First-principles data

According to r²SCAN+rVV10, As₂S₃ (R3̄m) has an E_exfol of 19.3 meV/Å^2, an energy per atom required to isolate a layer from the bulk of 44 meV atom⁻¹, an ionization potential of the 2D sheet of 5.87 eV and a 1L electron affinity of 4.70 eV. At the r²SCAN+U+rVV10 level, FeCl2 (C2/m) shows an E_exfol of 13.1 meV/Å^2, an energy per atom required to isolate a layer from the bulk of 49 meV atom⁻¹, an ionization potential of the 2D sheet of 7.09 eV and a 1L electron affinity of 4.49 eV.